DFT results

ZnO(0001) (wurtzite, hydroxylated, 5.6 bridging OH/nm²), surface Zn atom (bonded to 4 O; 1.3 Å below the adsorbate-free surface's top heavy atom; one of 2 alike) beside intact adsorbed EtOH, 0.92 nm⁻² coverage; r2SCAN on r2SCAN+rVV10 geometries (remark: the slab has an unscreened polarization field; at best metastable, as a reacted form is lower; a bond of the surface opens); Bader charge of Zn (ground state) 1.28 e; Bader charge of Zn (with the core hole, counting its charge) 1.85 e
amorphous InGaZnO4 with a surface OH density of 6.9 nm⁻², surface Zn atom (bonded to 3 O, and to N of the adsorbate; 1.2 Å below the adsorbate-free surface's top heavy atom) beside intact adsorbed pyridine, 0.86 nm⁻² coverage; r2SCAN on r2SCAN+rVV10 geometries (remark: one small patch, and a learned potential made the glass; the surface is metastable, as it has a lower form; a bond of the surface opens); Bader charge of Zn (ground state) 1.29 e; Bader charge of Zn (with the core hole, counting its charge) 1.89 e
one Zn atom on free-standing graphene with a divacancy whose 4 rim atoms are replaced by N, where it lands; r2SCAN+rVV10; Bader charge of Zn 1.23 e; Hirshfeld moment of Zn 0.00 μB; net spin moment 0 μB; shortest Zn-N distance 1.94 Å
single Zn atom on S-deficient freestanding monolayer 1H-WS2, one S atom removed from the top surface, binding site reached from above the sheet; r2SCAN+rVV10; Bader charge of Zn 0.33 e; Hirshfeld moment of Zn 0.22 μB; net spin moment 2 μB; shortest Zn-W distance 2.61 Å
zinc-blende ZnS(110), with one H2S for each top Zn, a third of them split into SH and H, surface Zn atom (bonded to 4 S; 2.0 Å below the surface's top heavy atom; one of 6 alike); r2SCAN on r2SCAN+rVV10 geometries (remark: the surface is metastable, as it has a lower form); Bader charge of Zn (ground state) 0.93 e; Bader charge of Zn (with the core hole, counting its charge) 1.42 e; range of the initial-state Zn 2p3/2 shifts over the like atoms (highest less lowest) 0.48 eV
Ru (P63/mmc), Zn on Ru's site at the I1 stacking fault on (0001); DFT-r2SCAN; Bader charge of Zn (on the site nearest the fault plane) 0.31 e; distance from Zn to its nearest atom (on the site nearest the fault plane) 2.684 Å; Bader charge of Zn (far from the fault) 0.32 e; distance from Zn to its nearest atom (far from the fault) 2.661 Å; relaxation volume (far from the fault) 0.3 Å³
cubic Rh (Fm-3m), substitutional Zn solute on the Rh site at a coherent (111) twin boundary; DFT-r2SCAN; Bader charge of Zn (on the site nearest the fault plane) 0.51 e; distance from Zn to its nearest atom (on the site nearest the fault plane) 2.689 Å; Bader charge of Zn (far from the fault) 0.52 e; distance from Zn to its nearest atom (far from the fault) 2.683 Å; relaxation volume (far from the fault) -0.3 Å³
an extra Zn atom in phosphosilicate glass with one P to eight Si, charge +1, mean over cells' lowest sites; DFT-r2SCAN (remark: the glass is a bond-switching model); Bader charge of Zn 0.84 e; net spin moment 1 μB
cubic GaN (F-43m), Zn_Ga at the (111) intrinsic stacking fault, defect charge of -1; DFT-r2SCAN; Bader charge of Zn (on the site nearest the fault plane) 1.12 e; distance from Zn to its nearest atom (on the site nearest the fault plane) 2.019 Å; Bader charge of Zn (far from the fault) 1.11 e; distance from Zn to its nearest atom (far from the fault) 2.016 Å
single Zn atom on freestanding 1H-NbS2 monolayer with an S divacancy formed by removing the top and bottom S atoms of one column, where the atom settles on the sheet; rev-vdW-DF2; Bader charge of Zn 0.20 e; Hirshfeld moment of Zn 0.00 μB; net spin moment 0 μB; shortest Zn-Nb distance 2.82 Å
Zn/1T-PtSe2 monolayer with one upper-face Se monovacancy (one Zn atom, no substrate), binding site reached from above the sheet; r2SCAN+rVV10; Bader charge of Zn 0.65 e; Hirshfeld moment of Zn 0.11 μB; net spin moment 2 μB; shortest Zn-Pt distance 2.45 Å
HfN (Fm-3m), Zn migration by the interstitial mechanism; DFT-r2SCAN; Bader charge of Zn (in the lowest state) -1.11 e; magnetic moment of Zn (in the lowest state) 0.0 μB; relaxation volume (in the lowest state) 22.8 Å³; shortest Zn-N distance (in the lowest state) 1.85 Å; shortest Zn-Hf distance (in the lowest state) 2.39 Å